Simulation summary

MACE-MPA-0 (machine-learned potential) predicts that Hf4ZrC5 [I4/m] (remark: without LO-TO splitting) has a highest phonon wavenumber at q = 0 (without LO–TO splitting) of 626 cm⁻¹.
PBEsol gives Tl5Cl3Br2 [C2/m] (remark: without LO-TO splitting) a highest phonon wavenumber at q = 0 (without LO–TO splitting) of 147 cm⁻¹.
PBEsol gives Hg2SiS4 [I-42m] (remark: without LO-TO splitting) a highest phonon wavenumber at q = 0 (without LO–TO splitting) of 514 cm⁻¹.
Stillinger-Weber (force field) predicts that Cd4HgSe5 [I-4m2] (remark: without LO-TO splitting) has a highest phonon wavenumber at q = 0 (without LO–TO splitting) of 257 cm⁻¹.
PET-OMat-S (machine-learned potential) predicts that Pt3Ni4 [R-3m] (remark: without LO-TO splitting) has a highest phonon wavenumber at q = 0 (without LO–TO splitting) of 276 cm⁻¹.
PET-MAD-S 1.6 (machine-learned potential) predicts that Ru6NbHf5 [Immm] (remark: without LO-TO splitting) has a highest phonon wavenumber at q = 0 (without LO–TO splitting) of 202 cm⁻¹.
PET-OMAD-S (machine-learned potential) predicts that Al5Ru6Mo [Immm] (remark: without LO-TO splitting) has a highest phonon wavenumber at q = 0 (without LO–TO splitting) of 345 cm⁻¹.
MACE-MPA-0 (machine-learned potential) predicts that HfBa2OS3 [Immm] (remark: without LO-TO splitting) has a highest phonon wavenumber at q = 0 (without LO–TO splitting) of 280 cm⁻¹.
PET-OMat-S+D3(BJ) (machine-learned potential) gives BiSbSe3 [Pmn21] (remark: without LO-TO splitting) a highest phonon wavenumber at q = 0 (without LO–TO splitting) of 201 cm⁻¹.
MACE-MPA-0 (machine-learned potential) gives Fe5Ni7 [C2/m] (remark: without LO-TO splitting) a highest phonon wavenumber at q = 0 (without LO–TO splitting) of 251 cm⁻¹.
SevenNet-l3i5+D3(BJ) (machine-learned potential) gives Sn3S4Se2 [C2/m] (remark: without LO-TO splitting) a highest phonon wavenumber at q = 0 (without LO–TO splitting) of 311 cm⁻¹.
optPBE-vdW predicts that PtCoSe4 [P2/m] (remark: without LO-TO splitting) has a highest phonon wavenumber at q = 0 (without LO–TO splitting) of 260 cm⁻¹.